Computed values

ErSeF (Pnma) was studied in r²SCAN, where its energy separation between the two highest valence bands equals 0.01 eV.
Within r2SCAN+rVV10, SrAs₄ (P4₁2₁2) is found to have an energy separation between the two highest valence bands of 0.00 eV.